Simulation summary

Calculations on valence-band holes in double perovskite tricalcium tungstate with HSE06 + spin-orbit coupling (remark: The holes are so heavy that they may hop rather than move in bands, which the calculation assumes) yield a Seebeck coefficient at 900 K (doping 1e+18 per cm³) of 860 μV/K, a Seebeck coefficient at 900 K (doping 1e+19 per cm³) of 662 μV/K, a Seebeck coefficient at 900 K (doping 1e+20 per cm³) of 464 μV/K and a Seebeck coefficient at 900 K (doping 1e+21 per cm³) of 264 μV/K.
With HSE06 + spin-orbit coupling, we obtain for n-type conduction in Rb₂CuTaS₄ (space group Fddd) a Seebeck coefficient at 900 K (doping 1e+18 per cm³) of -759 μV/K, a Seebeck coefficient at 900 K (doping 1e+19 per cm³) of -560 μV/K, a Seebeck coefficient at 900 K (doping 1e+20 per cm³) of -362 μV/K and a Seebeck coefficient at 900 K (doping 1e+21 per cm³) of -161 μV/K.
With r2SCAN + spin-orbit coupling, we obtain for valence-band holes in SrAgP (space group P6₃/mmc) (remark: The undoped crystal's own electrons and holes change the coefficient by 10 μV/K or more up to 10¹⁸ per cm³ at 600 K and up to 10¹⁹ at 900 K, and the second set's often at heavier doping and lower temperature too. Those values hang on the gap, and on giving electrons and holes the same relaxation time. r2SCAN usually makes a gap too narrow. HSE06 gives these bands a gap of 0.89 eV) a Seebeck coefficient at 900 K (doping 1e+18 per cm³) of 219 μV/K, a Seebeck coefficient at 900 K (doping 1e+19 per cm³) of 303 μV/K and a Seebeck coefficient at 900 K (doping 1e+20 per cm³) of 157 μV/K.
Calculations on electrons in Cu2ZnSnS4 (space group P-42c) with r2SCAN + spin-orbit coupling (remark: The undoped crystal's own electrons and holes change the coefficient by 10 μV/K or more up to 10¹⁸ per cm³ at 600 K and up to 10¹⁹ at 900 K, and the second set's often at heavier doping and lower temperature too. Those values hang on the gap, and on giving electrons and holes the same relaxation time. r2SCAN usually makes a gap too narrow. HSE06 gives these bands a gap of 1.28 eV) yield a Seebeck coefficient at 900 K (doping 1e+18 per cm³) of -194 μV/K, a Seebeck coefficient at 900 K (doping 1e+19 per cm³) of -220 μV/K and a Seebeck coefficient at 900 K (doping 1e+20 per cm³) of -136 μV/K.